Crystal  Symmetry  System  Theory  Remark  Result  measured
CaCoIn  Pnma, orthorhombic  in the unit cell of CaRhIn  PBEsol  -  magnetic moment per atom 0.0 μB per atom  -
Y4GeBiSe2  Imma, orthorhombic  -  r2SCAN  -  DOS within ~0.4 eV of E_F 0.270 states/eV per atom  -
Cr3Co  Pm-3n  -  LDA  doubtful; without LO-TO splitting  top zone-centre optical mode 301 cm⁻¹  -
CrS  P6_3/mmc, hexagonal  -  LDA  not the ground state; doubtful: it relaxed to a cell whose proportions differ from the given one's by over 8%  DOS within ~0.2 eV of E_F 1.246 states/eV per atom; ⟨v_F⟩ 2.708 10⁵ m/s; largest local spin magnetic moment μ_spin 0.000 μ_B  CrS (monoclinic, C2/c): ordered moment = 3.4 μB (for Cr, neutron diffraction)